Simulation summary

According to DFT-HSE06, MgCdSi2As4 (I-4) has a cell parameter a of 5.914 angstrom, a lattice parameter c of 10.84 angstrom, a calculated density of 4.316 g/cm^3, an average nearest-neighbour interatomic distance of 2.430 angstrom and a mean nearest-neighbour (NN) distance of arsenic for a coordination number of 4 of 2.498 angstrom.

At the DFT-PBEsol level, trigonal SnSi₂Ge₃ (#156) (-0.5% biaxial strain parallel to (0001)) shows a cell parameter a of 4.028 angstrom, a lattice parameter c of 9.995 angstrom, a calculated density of 4.643 g/cm^3, an average nearest-neighbour interatomic distance of 2.445 angstrom, a distance from silicon to the closest atom in its first coordination shell of 2.407 angstrom and a maximum first-shell bond length around silicon of 2.594 angstrom.

According to DFT-r2SCAN, monoclinic Ca₂Ni₂Ga (#12) has a cell parameter a of 6.702 angstrom, a b lattice parameter of 8.912 angstrom, a lattice parameter c of 4.051 angstrom, a calculated density of 4.602 g/cm^3, an average nearest-neighbour interatomic distance of 2.638 angstrom and a mean nearest-neighbour (NN) distance of nickel for a coordination number of 10 of 2.817 angstrom.

According to DFT-r2SCAN, FeSi2 (P4/mmm) has a cell parameter a of 2.680 angstrom, a lattice parameter c of 5.106 angstrom, a calculated density of 5.072 g/cm^3 and an average nearest-neighbour interatomic distance of 2.340 angstrom. Experimentally, FeSi2 (P4/mmm) has a = 2.68, c = 5.18 Å (tetragonal) and a density of 4.74 g/cm³ (tetragonal, 298 K).

At the DFT-r2SCAN level, Ba3LaO4 (I4/mmm) shows a cell parameter a of 5.418 angstrom, a lattice parameter c of 10.92 angstrom, a calculated density of 6.370 g/cm^3 and an average nearest-neighbour interatomic distance of 2.603 angstrom.

According to DFT-r2SCAN, orthorhombic ordered Ga₀.₄Al₀.₆P₀.₈As₀.₂ (#44) (+1.2% biaxial strain parallel to (010)) has a cell parameter a of 3.942 angstrom, a b lattice parameter of 3.871 angstrom, a lattice parameter c of 27.85 angstrom, a calculated density of 3.275 g/cm^3, an average nearest-neighbour interatomic distance of 2.388 angstrom and a distance from arsenic to the closest atom in its first coordination shell of 2.440 angstrom.

According to DFT-r2SCAN, TlSe-type In₀.₅Ga₀.₅Te (#140) (-2% biaxial strain parallel to (110)) has a cell parameter a of 8.520 angstrom, a lattice parameter c of 6.649 angstrom, a calculated density of 6.056 g/cm^3, an average nearest-neighbour interatomic distance of 2.811 angstrom, a distance from indium to the closest atom in its first coordination shell of 3.325 angstrom and a maximum first-shell bond length around indium of 3.603 angstrom.

At the DFT-r2SCAN level, monoclinic MgPb₂SnTe₄ (#10) shows a cell parameter a of 7.757 angstrom, a b lattice parameter of 4.490 angstrom, a lattice parameter c of 7.817 angstrom, a calculated density of 6.901 g/cm^3, an average nearest-neighbour interatomic distance of 3.116 angstrom and a β angle of the conventional unit cell of 109.3 degrees.

According to DFT-r2SCAN, SiC (Imm2) has a cell parameter a of 3.092 angstrom, a b lattice parameter of 9.389 angstrom, a lattice parameter c of 4.500 angstrom, a calculated density of 3.058 g/cm^3, an average nearest-neighbour interatomic distance of 1.767 angstrom and a distance from carbon to the closest atom in its first coordination shell of 1.622 angstrom. Experimentally, SiC (phase not stated) has a density of 3.22 g/cm³ (298 K).

According to DFT-r2SCAN, tetragonal BaSrZnN₂ (#107) has a cell parameter a of 4.029 angstrom, a lattice parameter c of 12.88 angstrom, a calculated density of 5.056 g/cm^3 and an average nearest-neighbour interatomic distance of 2.132 angstrom.

According to DFT-r2SCAN, monoclinic ordered Cs₂PtSTe₀.₅Se₀.₅ (#8) (under 6 GPa) has a cell parameter a of 8.174 angstrom, a b lattice parameter of 10.32 angstrom, a lattice parameter c of 7.471 angstrom, a calculated density of 7.070 g/cm^3, an average nearest-neighbour interatomic distance of 2.795 angstrom and a distance from selenium to the closest atom in its first coordination shell of 2.460 angstrom.

At the DFT-PBEsol level, orthorhombic ordered Sc₀.₄Ga₀.₆N (#44) shows a cell parameter a of 3.274 angstrom, a b lattice parameter of 16.65 angstrom, a lattice parameter c of 4.567 angstrom, a calculated density of 4.922 g/cm^3 and an average nearest-neighbour interatomic distance of 1.979 angstrom.

At the DFT-r2SCAN level, L12 NbRu₃ shows a cell parameter a of 3.872 angstrom, a calculated density of 11.34 g/cm^3, an average nearest-neighbour interatomic distance of 2.738 angstrom, a distance from niobium to the closest atom in its first coordination shell of 2.738 angstrom and a maximum first-shell bond length around niobium of 2.738 angstrom.

At the DFT-r2SCAN level, AlPS3Se (P1) (-0.8% biaxial strain in the (001) plane) shows a cell parameter a of 5.595 angstrom, a b lattice parameter of 5.700 angstrom, a lattice parameter c of 5.927 angstrom, a calculated density of 2.725 g/cm^3, an average nearest-neighbour interatomic distance of 2.118 angstrom and a distance from aluminum to the closest atom in its first coordination shell of 2.275 angstrom.

According to DFT-PBEsol, trigonal TaNb₃VN₅ (#156) has a cell parameter a of 2.898 angstrom, a lattice parameter c of 14.07 angstrom, a calculated density of 9.422 g/cm^3 and an average nearest-neighbour interatomic distance of 2.175 angstrom.

According to DFT-r2SCAN, tetragonal FeAlGe (#129) has a cell parameter a of 3.939 angstrom, a lattice parameter c of 5.449 angstrom, a calculated density of 6.107 g/cm^3, an average nearest-neighbour interatomic distance of 2.438 angstrom and a mean nearest-neighbour (NN) distance of aluminum for a coordination number of 10 of 2.646 angstrom.

At the DFT-PBEsol level, orthorhombic Ga₂AlP₂Sb (#44) shows a cell parameter a of 4.003 angstrom, a b lattice parameter of 12.02 angstrom, a lattice parameter c of 5.673 angstrom, a calculated density of 4.260 g/cm^3 and an average nearest-neighbour interatomic distance of 2.403 angstrom.

According to DFT-r2SCAN, trigonal Sc₃GaAl₂N₆ (#164) has a cell parameter a of 3.062 angstrom, a lattice parameter c of 14.79 angstrom, a calculated density of 4.740 g/cm^3 and an average nearest-neighbour interatomic distance of 2.131 angstrom.

According to DFT-r2SCAN, orthorhombic TiV₂Co₆Sn₃ (#71) (under 8 GPa) has a cell parameter a of 4.177 angstrom, a b lattice parameter of 5.960 angstrom, a lattice parameter c of 12.54 angstrom, a calculated density of 9.146 g/cm^3, an average nearest-neighbour interatomic distance of 2.557 angstrom and a distance from tin to the closest atom in its first coordination shell of 2.553 angstrom.

At the DFT-HSE06 level, monoclinic ordered LiTlS₀.₅Te₁.₅ (#5) (+0.5% biaxial strain parallel to (001)) shows a cell parameter a of 13.92 angstrom, a b lattice parameter of 6.421 angstrom, a lattice parameter c of 6.202 angstrom, a calculated density of 5.557 g/cm^3, an average nearest-neighbour interatomic distance of 2.600 angstrom and a distance from thallium to the closest atom in its first coordination shell of 2.595 angstrom.

At the DFT-r2SCAN level, NbVSi (P4/nmm) shows a cell parameter a of 3.542 angstrom, a lattice parameter c of 7.018 angstrom, a calculated density of 6.486 g/cm^3 and an average nearest-neighbour interatomic distance of 2.547 angstrom.

At the DFT-r2SCAN level, hexagonal NaTlSe₂ (#187) shows a cell parameter a of 4.701 angstrom, a lattice parameter c of 6.113 angstrom, a calculated density of 5.469 g/cm^3 and an average nearest-neighbour interatomic distance of 2.794 angstrom.

At the DFT-HSE06 level, monoclinic CuCdAlS₃ (#8) (-2% biaxial strain parallel to (001)) shows a cell parameter a of 12.62 angstrom, a b lattice parameter of 3.773 angstrom, a lattice parameter c of 5.676 angstrom, a calculated density of 4.067 g/cm^3, an average nearest-neighbour interatomic distance of 2.294 angstrom and a distance from cadmium to the closest atom in its first coordination shell of 2.493 angstrom.

According to DFT-r2SCAN, hexagonal sodium yttrium oxide (#194) has a cell parameter a of 3.391 angstrom, a lattice parameter c of 11.26 angstrom, a calculated density of 4.263 g/cm^3 and an average nearest-neighbour interatomic distance of 2.351 angstrom.